DFT results

## Ba2TiMnO6 [Fm-3m]
HSE06 results
remark: not the ground state; doubtful
harmonic average of the effective mass of holes over crystal directions: 1.093 m0

## GaPS2TeSe [#1]
PBEsol results
harmonic average of the effective mass of holes over crystal directions: 0.647 m0
G$_{H}$: 13.59 GPa
Young's modulus (Voigt–Reuss–Hill average): 33.69 GPa
ν (Hill average): 0.240
longitudinal wave velocity of the polycrystalline aggregate: 3.133 km/s